Computed values

AuCu in Pmma, Pd replacing Au (Pd<sub>Au</sub>), 1 out of 16
functional: r2SCAN
DOS within ~0.4 eV of E<sub>F</sub>: 0.271 states/eV per atom

YIrSi in Pnma, Hf replacing Y (Hf<sub>Y</sub>), 12.5% Hf doping
functional: PBEsol
DOS within ~0.4 eV of E<sub>F</sub>: 0.433 states/eV per atom

AgGa<sub>2</sub>Se<sub>4</sub> in P-42m, Cu replacing Ag (Cu<sub>Ag</sub>), 1 out of 4
functional: PBEsol
DOS within ~0.4 eV of E<sub>F</sub>: 0.421 states/eV per atom

Nb3Au in Pm-3n, V substituting for Nb, 16.7% V
functional: r2SCAN+D3(BJ)
DOS within ~0.4 eV of E<sub>F</sub>: 0.981 states/eV per atom
spin polarization P close to the Fermi level: 15.13 %
cell spin magnetic moment: 2.204 μB
maximum atom-resolved spin moment: 1.571 μB

WV<sub>2</sub>IrO<sub>8</sub> in Imm2, In replacing vanadium (In<sub>V</sub>) (site 2 of 2), 1 out of 6
functional: MVS
DOS within ~0.4 eV of E<sub>F</sub>: 0.272 states/eV per atom
spin polarization P close to the Fermi level: 94.02 %
cell spin magnetic moment: 7.012 μB
maximum atom-resolved spin moment: 1.625 μB

Ti<sub>5</sub>Rh<sub>3</sub> in P6<sub>3</sub>/mcm, Mo replacing Ti (Mo<sub>Ti</sub>) (8-fold site), 1 out of 20
functional: HSE06
DOS within ~0.4 eV of E<sub>F</sub>: 0.749 states/eV per atom

RhPt<sub>3</sub> in Pm-3m, Pd replacing Pt (Pd<sub>Pt</sub>), 16.7% Pd doping
functional: r2SCAN
DOS within ~0.4 eV of E<sub>F</sub>: 1.537 states/eV per atom

TiGaF6 in R-3, Sn substituting for Ti, 1 in 4
functional: BLYP
DOS within ~0.4 eV of E<sub>F</sub>: 0.280 states/eV per atom
spin polarization P close to the Fermi level: 87.53 %
cell spin magnetic moment: 1.996 μB
maximum atom-resolved spin moment: 0.613 μB

Ti4Ga5Sn in P4/m
functional: r2SCAN
DOS within ~0.4 eV of E<sub>F</sub>: 0.483 states/eV per atom

MgAgZn2Se4 in I-42m, Au substituting for Zn, 1 in 8
functional: optB88-vdW
DOS within ~0.4 eV of E<sub>F</sub>: 0.524 states/eV per atom

Ag2HgGeS2Te2 in Fmm2
functional: WC
DOS within ~0.4 eV of E<sub>F</sub>: 0.120 states/eV per atom

Co<sub>2</sub>HfSi<sub>2</sub> in I4/mmm
functional: OFR2
DOS within ~0.4 eV of E<sub>F</sub>: 0.527 states/eV per atom

MgScSe<sub>2</sub> in P-3m1
functional: HSE12s
DOS within ~0.4 eV of E<sub>F</sub>: 0.293 states/eV per atom

B2 RhIn, Ta replacing Rh (Ta<sub>Rh</sub>), 6.25% Ta doping
functional: PBEsol
DOS within ~0.4 eV of E<sub>F</sub>: 0.537 states/eV per atom

LaIrZn<sub>11</sub> in P-1, neutral Ir antisite on the Zn site (Ir<sub>Zn</sub>) (next to 10 Zn), cell size N<sub>atoms</sub> = 26
functional: HSE12
DOS within ~0.4 eV of E<sub>F</sub>: 0.302 states/eV per atom

In<sub>2</sub>CuMnS<sub>4</sub> in I-42m, Tl replacing In (Tl<sub>In</sub>), 1 out of 8
functional: HSE06
remark: doubtful: the cells may differ in a second way, such as a distortion that only some of them made, so their differences needn't come from the stated change
DOS within ~0.4 eV of E<sub>F</sub>: 0.122 states/eV per atom
spin polarization P close to the Fermi level: 2.18 %
cell spin magnetic moment: 19.2 μB

W3GaAl3Ge2 in C2, neutral Al vacancy (next to 3 Ga, 2 Ge and 5 W), 27-atom cell
functional: HSE06
DOS within ~0.4 eV of E<sub>F</sub>: 0.195 states/eV per atom

V<sub>3</sub>AlC<sub>2</sub> in P6<sub>3</sub>/mmc, neutral Al antisite on the vanadium site (Al<sub>V</sub>) (3-fold site), cell size N<sub>atoms</sub> = 48
functional: PBEsol
DOS within ~0.4 eV of E<sub>F</sub>: 0.484 states/eV per atom

Hf<sub>4</sub>AuGeN<sub>2</sub> in P-6m2, As replacing Au (As<sub>Au</sub>), 1 out of 4
functional: r2SCAN+SOC
DOS within ~0.4 eV of E<sub>F</sub>: 0.355 states/eV per atom

L12 VIr<sub>3</sub>
functional: LDA
DOS within ~0.4 eV of E<sub>F</sub>: 0.707 states/eV per atom

Mg<sub>2</sub>Ge in P31m, Zn replacing Mg (Zn<sub>Mg</sub>) (4-fold site), 1 out of 18
functional: PBEsol
DOS within ~0.4 eV of E<sub>F</sub>: 0.240 states/eV per atom

Ca<sub>4</sub>AuAg<sub>2</sub> in R-3m, Cu replacing Ag (Cu<sub>Ag</sub>), 1 out of 8
functional: PBEsol
DOS within ~0.4 eV of E<sub>F</sub>: 0.678 states/eV per atom

WTi7Si5Ge3 in Pm, neutral Ti vacancy (site 6 of 7), 32-atom cell
functional: PBEsol
DOS within ~0.4 eV of E<sub>F</sub>: 0.658 states/eV per atom

Sr<sub>2</sub>Au<sub>4</sub>AgSn<sub>3</sub> in P-4m2, neutral Au vacancy (V<sub>Au</sub>) (site 2 of 3), cell size N<sub>atoms</sub> = 30
functional: r2SCAN
DOS within ~0.4 eV of E<sub>F</sub>: 0.388 states/eV per atom